At the PBEsol ΔSCF on r2SCAN+rVV10 geometries level, an O atom (bonded to H and C) of intact adsorbed HCOOH on bare InP(110) (coverage 0.68 per nm²) (remark: not checked against measurements; less sure, as electrons probably drifted into a level that the hole pulls down) shows a ΔE<sub>B</sub>(O 1s) referenced to gas-phase HCOOH (O bonded to H and C) of -2.01 eV.